We ran PBE0-D3(BJ)//ωB97X-D3(BJ) on the gas-phase dissociation BH2(iPr) → BH(iPr) + H (remark: not checked against measurements) and found that its bond strength (BDE, 0 K) is 4.26 eV. When the formation of [MoOF₄(OH)]⁻ and H₂O from [MoO₂F₃(H₂O)]⁻ and HF in aqueous media is calculated with ωB97M-V/C-PCM//B3LYP-D4 with no outer waters (remark: not checked against measurements, and ωB97M-V/SMD's mean absolute error on binding constants is 8.1 log units), the base-10 logarithm of the equilibrium constant at 25 °C is -3.7. We ran TASK on r2SCAN geometries on crystalline silicon (Fd-3m) with 9.2×10²⁰ cm⁻³ of tellurium impurities occupying 1.85% of the lattice sites (periodic charge-neutral doping, pristine r2SCAN lattice constants, SOC not included) (remark: the same calculation in HSE06 missed its lab check) and found that its theoretical ΔEg on doping (host-like band edges) is -0.102 eV. When interstitial Na in Ta3N5 (Cmcm) (with the pure elements as reservoirs) is calculated with rev-vdW-DF2 with HSE06 band edges (remark: a lower state may be missing; not checked against measurements), the defect formation energy at mid-gap is -1.33 eV and the thermodynamically stable charge state at EF = E_VBM + Eg/2 is 1 e. We ran r2SCAN+rVV10 on the etch step (*C)3Si(OH) + HCl(g) → (*C)2SiCl(OH) + *CH (HCl breaking the Si-C back bond) on OH-covered 4H-SiC(0001) (one OH on each outermost Si) (periodic slab with a lateral area of 0.98 nm²) (remark: on the hexagonally stacked one of this polytype's two terraces) and found that its newly formed Si–Cl bond distance in the product state is 2.09 Å and its newly formed C–H bond distance in the product state is 1.08 Å. When S at the Σ11 symmetric tilt grain boundary of bcc Mo with boundary plane (113) and tilt axis [11̄0] (one segregated atom for every 0.99 nm² of boundary) is calculated with DFT (r2SCAN) (remark: not checked against measurements), the surface segregation energy from a substitutional site in bulk Mo, solute at its most stable site on either fracture surface (negative if bound) is -4.83 eV. We ran ωB97M-V//ωB97X-D3(BJ) on gaseous ZnCl(dmp) (name: chloro(3-dimethylaminopropyl)zinc) (remark: not checked against measurements) and found that its IE_v is 8.77 eV and its IP_ad is 7.97 eV. We ran ωB97X-D3(BJ) on an intermediate in the gas-phase ligand-exchange reaction MoO₂Cl₂ + BH₃ → MoH(O)₂Cl + BH₂Cl (singlet, both breaking and forming bonds present) and found that its distance between the Mo and Cl atoms whose bond is broken in the reaction is 2.43 Å, its Mayer bond index of the Mo-Cl bond that the reaction cleaves is 0.60, its distance between the B and H atoms whose bond is broken in the reaction is 1.29 Å, its Mayer bond index of the B-H bond that the reaction cleaves is 0.57, its d(Mo–H) for the bond formed by the reaction is 1.88 Å and its Mayer bond order of the Mo–H bond formed in the reaction is 0.35.